{"formula": "Ni13FeO14", "sg": "P-1", "case": "neutral nickel vacancy defect", "xc": "r2SCAN+U", "vacancy-induced change in total magnetic moment [Bohr magnetons]": 0.00}
{"formula": "Th5Au2Bi", "sg": "I4/mcm", "case": "neutral bismuth vacancy defect", "xc": "r2SCAN+rVV10", "vacancy-induced change in total magnetic moment [Bohr magnetons]": 0.01}
{"formula": "Mg3VS4", "sg": "R-3m", "case": "neutral vanadium vacancy defect", "xc": "r2SCAN+rVV10", "vacancy-induced change in total magnetic moment [Bohr magnetons]": 1.9}
{"formula": "Sc2BiSe", "sg": "R-3m", "case": "neutral selenium vacancy defect", "xc": "r2SCAN meta-GGA", "vacancy-induced change in total magnetic moment [Bohr magnetons]": 0.00}
{"formula": "AlNbN2", "sg": "P63/mmc", "case": "neutral nitrogen vacancy defect", "xc": "r2SCAN meta-GGA", "vacancy-induced change in total magnetic moment [Bohr magnetons]": 1}
{"formula": "Zr3AgHg2", "sg": "Cmmm", "case": "neutral mercury vacancy defect", "xc": "r2SCAN meta-GGA", "vacancy-induced change in total magnetic moment [Bohr magnetons]": 0.96}
{"formula": "ordered CsFeSn0.125Si1.875O6", "sg": "P1", "case": "neutral oxygen vacancy defect", "xc": "r2SCAN+U", "vacancy-induced change in total magnetic moment [Bohr magnetons]": 0.00}
{"formula": "PrNiSb", "sg": "F-43m", "case": "neutral nickel vacancy defect", "xc": "r2SCAN+rVV10", "remark": "4f moments left out", "vacancy-induced change in total magnetic moment [Bohr magnetons]": 0.00}
{"formula": "LiScZr15O31", "sg": "P1", "case": "neutral zirconium vacancy defect", "xc": "r2SCAN meta-GGA", "vacancy-induced change in total magnetic moment [Bohr magnetons]": 0.00}
{"formula": "Ba2CaMoO6", "sg": "I4/m", "case": "neutral oxygen vacancy defect", "xc": "r2SCAN meta-GGA", "remark": "unsure", "vacancy-induced change in total magnetic moment [Bohr magnetons]": 0.00}
{"formula": "Ir19Al14Si28", "sg": "I4/mmm", "case": "neutral iridium vacancy defect", "xc": "r2SCAN meta-GGA", "vacancy-induced change in total magnetic moment [Bohr magnetons]": 0.00}
{"formula": "Hf6ON2", "sg": "P-31m", "case": "neutral nitrogen vacancy defect", "xc": "r2SCAN meta-GGA", "vacancy-induced change in total magnetic moment [Bohr magnetons]": 0.00}
{"formula": "B1 BaTe", "case": "neutral tellurium vacancy defect", "xc": "r2SCAN+rVV10", "vacancy-induced change in total magnetic moment [Bohr magnetons]": 0.98}
{"formula": "MnPt5", "sg": "Cmmm", "case": "neutral Mn vacancy", "xc": "r2SCAN meta-GGA", "vacancy-induced change in total magnetic moment [Bohr magnetons]": -6}
{"formula": "Sc3InO6", "sg": "R3", "case": "neutral O vacancy", "xc": "r2SCAN meta-GGA", "vacancy-induced change in total magnetic moment [Bohr magnetons]": 0.00}
{"formula": "Ca10As2S7", "sg": "C2/m", "case": "neutral sulfur vacancy defect", "xc": "r2SCAN meta-GGA", "vacancy-induced change in total magnetic moment [Bohr magnetons]": 0.00}
{"formula": "BaNiO3", "sg": "R-3m", "case": "neutral oxygen vacancy defect", "xc": "r2SCAN+U", "vacancy-induced change in total magnetic moment [Bohr magnetons]": 2}
{"formula": "TlAgHg2S4", "sg": "Pmn21", "case": "neutral silver vacancy defect", "xc": "r2SCAN+rVV10", "vacancy-induced change in total magnetic moment [Bohr magnetons]": 0.00}
{"formula": "ScGeTe3", "sg": "P21/m", "case": "neutral germanium vacancy defect", "xc": "r2SCAN+rVV10", "vacancy-induced change in total magnetic moment [Bohr magnetons]": 0.00}
{"formula": "CuSc3O6", "sg": "Ibca", "case": "neutral oxygen vacancy defect", "xc": "r2SCAN meta-GGA", "vacancy-induced change in total magnetic moment [Bohr magnetons]": 2}
{"formula": "YHf5Zr10O29F", "sg": "P1", "case": "neutral zirconium vacancy defect", "xc": "r2SCAN meta-GGA", "vacancy-induced change in total magnetic moment [Bohr magnetons]": 0.00}
{"formula": "LaAg2In", "sg": "Fm-3m", "case": "neutral In vacancy", "xc": "r2SCAN meta-GGA", "vacancy-induced change in total magnetic moment [Bohr magnetons]": 0.00}
{"formula": "Ti10Mo7Al47", "sg": "Pmmm", "case": "neutral molybdenum vacancy defect", "xc": "r2SCAN meta-GGA", "vacancy-induced change in total magnetic moment [Bohr magnetons]": 0.00}
{"formula": "LiMgAlS3", "sg": "Cc", "case": "neutral magnesium vacancy defect", "xc": "r2SCAN meta-GGA", "vacancy-induced change in total magnetic moment [Bohr magnetons]": 2}
{"formula": "Ni2Pd4GaSi5", "sg": "Pmn21", "case": "neutral nickel vacancy defect", "xc": "r2SCAN meta-GGA", "vacancy-induced change in total magnetic moment [Bohr magnetons]": 0.00}
{"formula": "half-Heusler ZrNiSn", "case": "neutral nickel vacancy defect", "xc": "r2SCAN meta-GGA", "vacancy-induced change in total magnetic moment [Bohr magnetons]": 0.00}
{"formula": "La4Cu3RhO12", "sg": "P21/c", "case": "neutral copper vacancy defect", "xc": "r2SCAN meta-GGA", "vacancy-induced change in total magnetic moment [Bohr magnetons]": 0.97}
{"formula": "ordered Hf0.5Ti0.5N", "sg": "P63/mmc", "case": "neutral nitrogen vacancy defect", "xc": "r2SCAN meta-GGA", "vacancy-induced change in total magnetic moment [Bohr magnetons]": 0.00}
{"formula": "Mg3SbN", "sg": "Pm-3m", "case": "neutral nitrogen vacancy defect", "xc": "r2SCAN meta-GGA", "vacancy-induced change in total magnetic moment [Bohr magnetons]": 0.00}
{"formula": "CaTiO3", "sg": "R-3", "case": "neutral oxygen vacancy defect", "xc": "r2SCAN meta-GGA", "vacancy-induced change in total magnetic moment [Bohr magnetons]": 0.00}
{"formula": "ordered Hf0.5Zr0.5N", "sg": "P63/mmc", "case": "neutral nitrogen vacancy defect", "xc": "r2SCAN meta-GGA", "vacancy-induced change in total magnetic moment [Bohr magnetons]": 0.00}
{"formula": "Sc5O3N3", "sg": "Cmcm", "case": "neutral nitrogen vacancy defect", "xc": "r2SCAN meta-GGA", "vacancy-induced change in total magnetic moment [Bohr magnetons]": 0.00}